Calculated properties

We ran r2SCAN meta-GGA on an O atom (bonded to 1 In and 2 Ga at 1.81 to 2.38 Å) in a-InGaZnO (In:Ga:Zn = 1:2:1) (non-defective cell, melt-quench realization 3) (remark: such values missed their lab check; a learned potential made the glass) and found that its electric quadrupole coupling constant C_Q of the O-17 nucleus is 5.78 MHz and its EFG asymmetry parameter η is 0.32. We ran LAK on r²SCAN geometries on an O atom (of a hydroxyl; neighbours Ga at 1.87 Å (which has 4 O), In at 2.07 Å (6 O); H at 1.019 Å; 1.02 Å from the defect) at interstitial H (charge +1; as a hydroxyl; nearest metals Ga at 2.4 Å, In at 2.6 Å, In at 2.9 Å, In at 2.9 Å and In at 3.1 Å) in a-InGaZnO (In:Ga:Zn = 3:2:1) (remark: such values missed their lab check; a learned potential made the glass; includes a lasting rearrangement of the glass) and found that its electric quadrupole coupling constant C_Q of the O-17 nucleus is 5.06 MHz and its EFG asymmetry parameter η is 0.68. We ran HSE06 on r²SCAN geometries on an O atom (bonded to 1 In, 1 Ga and 1 Zn; 2.97 Å from the defect) at an O vacancy (charge 0; the missing O was bonded to 2 In and 1 Zn; nearest metals Zn at 1.6 Å, In at 1.9 Å, In at 1.9 Å, Ga at 3.3 Å and Zn at 3.6 Å) in amorphous InGaZnO4 (cooled at 3 K/ps) (remark: such values missed their lab check; a learned potential made the glass) and found that its electric quadrupole coupling constant C_Q of the O-17 nucleus is 5.86 MHz. When an O atom (bonded to 2 In and 1 Zn; 3.97 Å from the defect) at interstitial H (charge -1; as a hydroxyl; nearest metals In at 2.5 Å, Zn at 2.6 Å, In at 2.7 Å, In at 2.7 Å and In at 3.0 Å) in a-InGaZnO (In:Ga:Zn = 4:1:1) is calculated with r2SCAN meta-GGA (remark: such values missed their lab check; a learned potential made the glass; it may ionize in a larger cell; metals trap two of the electrons, and in HSE06 such forms are almost never as stable as charge +1), the electric quadrupole coupling constant C_Q of the O-17 nucleus is 4.99 MHz and the EFG asymmetry parameter η is 0.45. We ran LAK on r²SCAN geometries on an O atom (bonded to 1 In and 3 Zn at 1.90 to 2.25 Å) in a-InGaZnO (In:Ga:Zn = 5:1:6) (non-defective cell, melt-quench realization 2) (remark: such values missed their lab check; a learned potential made the glass) and found that its electric quadrupole coupling constant C_Q of the O-17 nucleus is -1.30 MHz. When an O atom (bonded to 1 In and 3 Zn; 2.84 Å from the defect) at an O vacancy (charge +2; the missing O was bonded to 1 In, 1 Ga and 2 Zn; nearest metals Zn at 1.8 Å, In at 2.1 Å, Zn at 2.5 Å, Ga at 2.7 Å and Zn at 3.1 Å) in a-InGaZnO (In:Ga:Zn = 2:1:3) is calculated with HSE06 on r²SCAN geometries (remark: such values missed their lab check; a learned potential made the glass; includes a lasting rearrangement of the glass), the electric quadrupole coupling constant C_Q of the O-17 nucleus is -4.21 MHz. When an O atom (bonded to 4 In at 2.09 to 2.28 Å) in non-crystalline In<sub>2</sub>O<sub>3</sub> (non-defective cell, melt-quench realization 1) is calculated with r2SCAN meta-GGA (remark: such values missed their lab check; a learned potential made the glass), the electric quadrupole coupling constant C_Q of the O-17 nucleus is 2.43 MHz and the EFG asymmetry parameter η is 0.40. We ran LAK on r²SCAN geometries on an O atom (bonded to 2 In and 1 Ga at 1.86 to 2.14 Å) in amorphous In-Ga-Zn oxide (In:Ga:Zn = 2:1:1) (defect-free, quenched sample 4) (remark: such values missed their lab check; a learned potential made the glass) and found that its electric quadrupole coupling constant C_Q of the O-17 nucleus is 5.08 MHz. We ran LAK on r²SCAN geometries on an O atom (neighbours Ga at 1.89 Å (which has 5 O), Ga at 2.07 Å (5 O), In at 2.09 Å (5 O), In at 2.22 Å (6 O); 3.97 Å from the defect) at an O vacancy (charge +2; the missing O was bonded to 2 In and 1 Ga; nearest metals Ga at 2.1 Å, In at 2.4 Å, In at 2.7 Å, Ga at 3.0 Å and Ga at 3.4 Å) in amorphous In-Ga-O with In:Ga = 1:2 (remark: such values missed their lab check; a learned potential made the glass) and found that its electric quadrupole coupling constant C_Q of the O-17 nucleus is 1.76 MHz and its EFG asymmetry parameter η is 0.44. When an O atom (bonded to 1 In, 1 Ga and 1 Zn at 1.79 to 2.13 Å) in a-InGaZnO (In:Ga:Zn = 1:1:2) (non-defective cell, melt-quench realization 2) is calculated with HSE06 on r²SCAN geometries (remark: such values missed their lab check; a learned potential made the glass), the electric quadrupole coupling constant C_Q of the O-17 nucleus is 5.88 MHz. When an O atom (bonded to 2 In and 2 Zn at 2.01 to 2.32 Å) in amorphous In-Zn-O with In:Zn = 1:3 (non-defective cell, melt-quench realization 1) is calculated with HSE06 on r²SCAN geometries (remark: such values missed their lab check; a learned potential made the glass), the electric quadrupole coupling constant C_Q of the O-17 nucleus is 3.43 MHz. When an O atom (bonded to 3 In and 1 Ga; 3.23 Å from the defect) at an O vacancy (charge +2; the missing O was bonded to 1 In and 2 Ga; nearest metals In at 2.1 Å, Ga at 2.2 Å, Ga at 2.3 Å, Ga at 2.7 Å and Ga at 3.2 Å) in amorphous In-Ga-O with In:Ga = 1:1 is calculated with HSE06 on r²SCAN geometries (remark: such values missed their lab check; a learned potential made the glass; includes a lasting rearrangement of the glass; the sign means little, as η is near 1), the electric quadrupole coupling constant C_Q of the O-17 nucleus is 2.13 MHz. We ran LAK on r²SCAN geometries on an O atom (bonded to 2 In and 1 Zn at 1.88 to 2.14 Å) in a-InGaZnO (In:Ga:Zn = 4:2:3) (non-defective cell, melt-quench realization 5) (remark: such values missed their lab check; a learned potential made the glass) and found that its electric quadrupole coupling constant C_Q of the O-17 nucleus is 4.48 MHz. When an O atom (bonded to 2 In and 1 Ga; 2.82 Å from the defect) at interstitial H (charge -1; as a hydroxyl; nearest metals Zn at 2.4 Å, Zn at 2.4 Å, In at 2.6 Å, In at 2.7 Å and In at 2.9 Å) in a-InGaZnO (In:Ga:Zn = 3:1:2) is calculated with LAK on r²SCAN geometries (remark: such values missed their lab check; a learned potential made the glass; the structure isn't a minimum in HSE06; it may ionize in a larger cell; metals trap two of the electrons, and in HSE06 such forms are almost never as stable as charge +1; includes a lasting rearrangement of the glass), the electric quadrupole coupling constant C_Q of the O-17 nucleus is 3.84 MHz. When an O atom (bonded to 3 Ga at 1.86 to 1.95 Å) in amorphous In-Ga-O with In:Ga = 1:5 (non-defective cell, melt-quench realization 1) is calculated with r2SCAN meta-GGA (remark: such values missed their lab check; a learned potential made the glass), the electric quadrupole coupling constant C_Q of the O-17 nucleus is 6.15 MHz and the EFG asymmetry parameter η is 0.40. When an O atom (bonded to 3 In and 1 Ga at 2.09 to 2.13 Å) in amorphous In-Ga oxide (In:Ga = 3:1) (defect-free, quenched sample 1) is calculated with HSE06 on r²SCAN geometries (remark: such values missed their lab check; a learned potential made the glass), the electric quadrupole coupling constant C_Q of the O-17 nucleus is 1.83 MHz. When an O atom (bonded to 1 In and 3 Zn at 1.98 to 2.13 Å) in a-InGaZnO (In:Ga:Zn = 2:1:2) (non-defective cell, melt-quench realization 2) is calculated with LAK on r²SCAN geometries (remark: such values missed their lab check; a learned potential made the glass; the sign means little, as η is near 1), the electric quadrupole coupling constant C_Q of the O-17 nucleus is -2.81 MHz. We ran HSE06 on r²SCAN geometries on an O atom (bonded to 1 Ga and 3 Zn; 3.41 Å from the defect) at an O vacancy (charge 0; the missing O was bonded to 1 Ga and 3 Zn; nearest metals Zn at 1.4 Å, Zn at 1.6 Å, Zn at 2.0 Å, Ga at 2.5 Å and Zn at 2.9 Å) in a-InGaZnO (In:Ga:Zn = 1:3:6) (remark: such values missed their lab check; a learned potential made the glass) and found that its electric quadrupole coupling constant C_Q of the O-17 nucleus is -2.27 MHz. We ran LAK on r²SCAN geometries on an O atom (bonded to 1 Ga and 3 Zn; 3.46 Å from the defect) at an O vacancy holding one H (charge -1; as H on metal; the missing O was bonded to 4 Zn; nearest metals Zn at 1.5 Å, Zn at 1.7 Å, In at 2.1 Å, Zn at 2.7 Å and Zn at 3.3 Å) in amorphous In-Ga-Zn oxide (In:Ga:Zn = 1:1:4) (remark: such values missed their lab check; a learned potential made the glass; it may ionize in a larger cell; metals trap two of the electrons, and in HSE06 such forms are almost never as stable as charge +1) and found that its electric quadrupole coupling constant C_Q of the O-17 nucleus is 2.19 MHz. We ran r2SCAN meta-GGA on an O atom (neighbours Ga at 1.81 Å (which has 4 O), Ga at 1.84 Å (4 O), In at 2.20 Å (6 O); 2.38 Å from the defect) at interstitial H (charge -1; as H on metal; nearest metals In at 1.7 Å, Ga at 2.5 Å, Ga at 2.6 Å, Ga at 3.3 Å and Ga at 3.3 Å) in a-InGaZnO (In:Ga:Zn = 2:2:1) (remark: such values missed their lab check; a learned potential made the glass; the structure isn't a minimum in HSE06; usually not the lowest form at this charge) and found that its electric quadrupole coupling constant C_Q of the O-17 nucleus is 5.90 MHz and its EFG asymmetry parameter η is 0.45. When an O atom (bonded to 2 In and 2 Zn at 1.98 to 2.14 Å) in a-InGaZnO (In:Ga:Zn = 10:1:1) (non-defective cell, melt-quench realization 4) is calculated with HSE06 on r²SCAN geometries (remark: such values missed their lab check; a learned potential made the glass), the electric quadrupole coupling constant C_Q of the O-17 nucleus is -1.82 MHz. We ran r2SCAN meta-GGA on an O atom (neighbours Ga at 1.84 Å (which has 4 O), Ga at 1.90 Å (4 O), Ga at 2.01 Å (5 O); 3.74 Å from the defect) at interstitial H (charge -1; as H on metal; nearest metals Ga at 1.5 Å, Ga at 1.9 Å, Ga at 2.9 Å, Ga at 3.2 Å and Ga at 3.3 Å) in non-crystalline Ga<sub>2</sub>O<sub>3</sub> (remark: such values missed their lab check; a learned potential made the glass; usually not the lowest form at this charge) and found that its electric quadrupole coupling constant C_Q of the O-17 nucleus is 4.42 MHz and its EFG asymmetry parameter η is 0.59. We ran HSE06 on r²SCAN geometries on an O atom (bonded to 2 In, 1 Ga and 1 Zn at 1.89 to 2.42 Å) in a-InGaZnO (In:Ga:Zn = 5:1:3) (non-defective cell, melt-quench realization 4) (remark: such values missed their lab check; a learned potential made the glass) and found that its electric quadrupole coupling constant C_Q of the O-17 nucleus is 4.02 MHz. When an O atom (bonded to 3 Ga; 2.95 Å from the defect) at interstitial H (charge -1; as H on metal; nearest metals In at 1.8 Å, In at 2.1 Å, Ga at 2.9 Å, In at 3.0 Å and Ga at 3.4 Å) in a-InGaZnO (In:Ga:Zn = 2:3:1) is calculated with LAK on r²SCAN geometries (remark: such values missed their lab check; a learned potential made the glass; usually not the lowest form at this charge), the electric quadrupole coupling constant C_Q of the O-17 nucleus is 5.18 MHz. When an O atom (bonded to 2 In, 1 Ga and 1 Zn; 3.92 Å from the defect) at interstitial H (charge -1; as H on metal; nearest metals In at 1.9 Å, In at 1.9 Å, Ga at 2.7 Å, Zn at 3.0 Å and Zn at 3.0 Å) in a-InGaZnO (In:Ga:Zn = 3:1:1) is calculated with HSE06 on r²SCAN geometries (remark: such values missed their lab check; a learned potential made the glass; usually not the lowest form at this charge; includes a lasting rearrangement of the glass), the electric quadrupole coupling constant C_Q of the O-17 nucleus is 2.60 MHz.